## TaLaSi3(11-20) slab (P6_3/mmc, hexagonal), 12.4 Å film
optB88-vdW results
density of states within about 0.2 eV of the Fermi level: 0.604 states/eV per atom

## CrW2, (101)-oriented slab, about 12 Å thick ({310} on the underlying cubic axes), with Mo for the outermost W
HISS results
density of states within about 0.2 eV of the Fermi level: 0.435 states/eV per atom

## Y3Sb2Se (P-3m1), (11-20) surface, 6.4 Å film
PBEsol results
density of states within about 0.2 eV of the Fermi level: 0.530 states/eV per atom

## IrMg3Ca2(10-10) slab (P6_3/mmc, hexagonal), 10.2 Å film
HSE06 results
density of states within about 0.2 eV of the Fermi level: 0.530 states/eV per atom